Simulation summary

r2SCAN-D4//ωB97X-D3(BJ) predicts that the gas-phase dissociation Ir(hfac)(C2H4) → Ir(hfac) + C2H4 (hfac: hexafluoroacetylacetonato) (remark: not checked against measurements) has a bond dissociation energy at 0 K of 2.59 eV.

r2SCAN+rVV10//rev-vdW-DF2 gives CH3N(CH3)CH2C(CH3)O adsorbed on Ni(111) (remark: the same calculation in rev-vdW-DF2 missed its lab check on binding energies) a harmonic free energy of adsorption at 10 Pa (200 °C) of -0.52 eV, a harmonic free energy of adsorption at 10 Pa (300 °C) of -0.20 eV and a harmonic free energy of adsorption at 10 Pa (400 °C) of 0.12 eV.